Simulation summary

1. BaP2O6 (space group P-31m): DFT-PBE net spin moment 0.00 μB per atom
2. Tl4V2O7 (thallium vanadium oxide) (space group P-3m1): r2SCAN+U net spin moment 0.00 μB per atom
3. Cu2WO4 (space group Fmm2): r2SCANh net spin moment 0.00 μB per atom
4. Mn4FeCo7Si4 (space group Amm2): DFT-r2SCAN net spin moment 1.19 μB per atom
5. AgTaSe3 (silver tantalum selenide) (space group Cmcm): r2SCAN+D4 net spin moment 0.00 μB per atom
6. KFeO2 (potassium iron oxide) (space group I-42d): DFT-HSE06 net spin moment 0.00 μB per atom
7. NiSiP2 (space group P-1): DFT-PBE net spin moment 0.00 μB per atom
8. Cs2OsO4 (cesium osmium oxide) (space group P-62m): DFT-r2SCAN net spin moment 0.00 μB per atom